Simulation summary

When D022 vanadium trialuminide (-1% biaxial strain in the (110) plane) is calculated with DFT-HSE06, the computed band gap is 0.0 eV.
When antiperovskite Ca3SnO (Pm-3m) (-0.75% uniaxial strain along [111]) is calculated with HSE12s (remark: doubtful), the computed band gap is 0.4 eV.